Q: What does r²SCAN give for substitutional Al on the Si site complexed with substitutional F on the O site in HfSiO4 (I41/amd, #141) (charge state 0) (remark: such values missed their lab check, which had only other elements; the frozen core may make Hf's shifts 10 to 20% too large)?
A: The Hf 4f XPS binding energy shift from the pristine host (initial-state approximation, one atom 2.7 Å away from the defect center) is 0.07 eV, the Hf 4f XPS binding energy shift from the pristine host (initial-state approximation, one atom 3.0 Å away from the defect center) is 0.26 eV, the Hf 4f XPS binding energy shift from the pristine host (initial-state approximation, one atom 3.5 Å away from the defect center) is -0.22 eV and the Hf 4f core-electron binding energy shift ΔCEBE referenced to defect-free bulk (initial-state model, mean of 2 atoms at a distance of 3.9 Å from the defect centre) is -0.23 eV.